Simulation summary

crystal & space group & method & result \\
\hline
Rb$_2$CuPd$_2$S$_4$ & Pm & r²SCAN+rVV10 & V/N 23.8 Å³/atom \\
Co$_7$Pt & Fm$\bar{3}$m & r²SCAN & bulk modulus 209 GPa \\
Cu5InTe4 & P4/mmm & r²SCAN+rVV10 & magnetization M 0.00 μB/atom \\
Al(N$_3$)$_3$ & R$\bar{3}$m & HSE06 & computed smallest direct gap 4.36 eV \\